Simulation summary

r2SCAN+rVV10 run on pristine Si–Co–Si trilayer-terminated CoSi2(111), aniline adsorbed, surface cell area 1.10 nm² finished: shortest distance from the molecule's N to the surface's Si = 1.99 Å, maximum N-C bond strain in the molecule on adsorption = 5 %, net Bader charge of the adsorbed molecule = 0.00 e
r2SCAN+rVV10 run on Si0.5Ge0.5(100):OH,H with OH on Si and H on Ge in each dimer, alternating sides along the row, tetrakis(dimethylamido)hafnium adsorbed, surface cell area 1.22 nm² (remark: one random arrangement of the alloy) finished: shortest distance from the molecule's N to the surface's Si = 1.91 Å, shortest distance from the molecule's Hf to the surface's O = 2.21 Å, shortest distance from the molecule's N to the surface's H = 2.01 Å, maximum Hf-N bond strain in the molecule on adsorption = 12 %
r2SCAN+rVV10 run on a-Si3N4 with 4.3 F/nm² and 4.3 NH/nm², tetrakis(ethylmethylamido)hafnium adsorbed, surface cell area 1.16 nm² (remark: crowded by its periodic images; one patch of a glass that a learned potential made; the slab has a lower form) finished: shortest distance from the molecule's N to the surface's Si = 1.94 Å, shortest distance from the molecule's Hf to the surface's N = 2.36 Å, maximum Hf-N bond strain in the molecule on adsorption = 16 %, net Bader charge of the adsorbed molecule = 0.04 e